Computed values

At the ωB97M-V/SMD//B3LYP-D4 with no outer waters level, the aqueous species Ga(C3H4N2)(OH)(H2O)4²⁺ (octahedral, singlet, ligand bound by 1 ring N, protonated at ring N; ligand, in any protonation state: pyrazole) shows a Wiberg bond index between Ga and the ring N of the ligand of 0.46, a WBI(Ga–OH) of 0.65, a lowest Wiberg index between gallium and an aqua ligand of 0.35 and a maximum gallium–water bond order (Wiberg) of 0.36.
According to ωB97M-V/SMD//B3LYP-D4 with no outer waters, aqueous [Ga(C3H4N2)(H2O)5]³⁺ (octahedral, singlet, ligand bound by 1 ring N, protonated at ring N; ligand, in any protonation state: pyrazole) has a Wiberg bond index between Ga and the ring N of the ligand of 0.50, a lowest Wiberg index between gallium and an aqua ligand of 0.38 and a maximum gallium–water bond order (Wiberg) of 0.40.